Simulation summary

## BaSiSe3 (001) surface in C2/m, film 21.3 angstroms in thickness
DFT-r2SCAN results
EA: 2.47 eV